Calculations on a neutral Ba vacancy in Ba3N (space group P-31m) (24-atom cell) with DFT-PBE yield a DOS near E_F (about ±0.4 eV) of 0.825 states/eV per atom. Calculations on Ag1 Al1 Cl4 (space group C2/m) with PBE+D3(BJ) yield a V/N of 22 A^3/atom. With SevenNet-0+D3(BJ) (machine-learned potential), we obtain for a neutral Al antisite on the Ga site in Al1 Ga1 O3 (space group R3c) (40-site supercell, all Δμ = 0 relative to the elemental phases) a ΔE_f of -2.9 eV. With DFT-PBE, we obtain for hcp Cu(0001) surface (space group P6_3/mmc) (12.6 Å slab) a DOS near E_F (about ±0.2 eV) of 0.350 states/eV per atom. With MACE-MPA-0 (machine-learned potential), we obtain for substitutional Sb on the Si site in Ge1 Ru4 Si3 (space group R3) (on 1 of 12 sublattice sites) a substitutional energy of 1.7 eV. With DFT-PBEsol, we obtain for C1 Hf3 N1 Zr1(010) surface (space group Amm2) (15.1 Å slab) a DOS near E_F (about ±0.2 eV) of 0.620 states/eV per atom. Calculations on Ge1 N8 Si3 Sn2 (space group Pm) with DFT-PBE yield a V/N of 13 A^3/atom. Calculations on Pb substituting for Bi in LiBi (space group P4/mmm) (1 in 16) with DFT-r2SCAN yield a mean dopant–neighbour distance over the 12 closest atoms of 3.260 Å and a ΔV_atom/V_atom of -0.109 %. With DFT-r2SCAN, we obtain for Mn3 Sn1(0001) surface (space group P6_3/mmc) (8.5 Å slab) (remark: doubtful) a WF of 4.3 eV. Calculations on a neutral vacant Cl site (next to 2 Ni) in Cl2 Ni1 O2 Sn1 (space group Pmm2) (24-site supercell, all Δμ = 0 relative to the elemental phases) with rev-vdW-DF2 yield a ΔE_f of 2.1 eV. With CHGNet 0.3.0 (machine-learned potential), we obtain for ScLaBiFeO6 (space group R3) (remark: not the ground state) a V/N of 13 A^3/atom. With DFT-PBEsol, we obtain for N substituting for O (site 1 of 7) in Mg3Zn4O7 (space group Cm) (7.14% N) a computed widest gap in the density of states around E_F of 1.083 eV and a computed gap between the highest occupied and lowest unoccupied levels of 0.000 eV. With DFT (LDA), we obtain for Mg1 N2 Si1(11-20) surface (space group R-3m) (4.2 Å slab) an ionisation energy of 4.3 eV. Calculations on Ga3 In2 Sb5(100) surface (space group Imm2) (6.7 Å slab) with WC (remark: doubtful: it includes the strain energy of another functional's geometry) yield a surface energy σ of 0.5 J m-2. With DFT-PBEsol, we obtain for substitutional C on the N site (site 1 of 8) in Ge3 N8 Si3 (space group Pm) (x_C = 6.25%) a unit cell dimension a of 7.903 Å, a b of 3.000 Å, a unit-cell edge length c of 7.937 Å, a mean dopant–neighbour distance over the 3 closest atoms of 1.844 Å and a ΔV_atom/V_atom of 1.376 %. With AM05, we obtain for a neutral vacant O site (next to 6 Mg) in Cu1 Mg3 O4 (space group Pm-3m) (periodic cell with 32 atoms) a DOS near E_F (about ±0.4 eV) of 0.260 states/eV per atom. With LAK, we obtain for Mg2 O3 Zn1 (space group C2/c) a computed widest gap in the density of states around E_F of 3.418 eV and a computed gap between the highest occupied and lowest unoccupied levels of 3.418 eV. Calculations on Au1 Ga1 S3 (space group Cc) with DFT-PBE (remark: doubtful: it includes the strain energy of another functional's geometry) yield an E_f of -0.2 eV per atom. Calculations on α-quartz SiO2(0001) surface (9.1 Å slab) with HSE06@PBE yield an electron affinity χ of 4.1 eV. Experiment gives SiO2 (amorphous) an electron affinity of 0.9 eV (300 K, approximate). With DFT-r2SCAN, we obtain for Al3 Cu4 (space group C2/m) a DOS near E_F (about ±0.2 eV) of 0.231 states/eV per atom. With AM05, we obtain for Cd1 Mg1 Se2(11-20) surface (space group P3m1) (6.5 Å slab) (remark: doubtful: it includes the strain energy of another functional's geometry) a surface energy σ of 0.4 J m-2. With PBE0@PBE, we obtain for Ge3 Si2 Sn1(100) surface (space group I-4m2) (film thickness: 6.1 Å, termination: H) an ionisation energy of 5.2 eV. Calculations on Rb8SeS3 (space group Pm-3m) with DFT-PBE yield a polycrystalline transverse sound velocity of 1.587 km s⁻¹ and a θ_D from the mean sound velocity of 152.8 K. With PET-OMat-S (machine-learned potential), we obtain for Fe3 Mn1(11-20) surface (space group R-3m) (7.2 Å slab) a surface energy σ of 2.6 J m-2.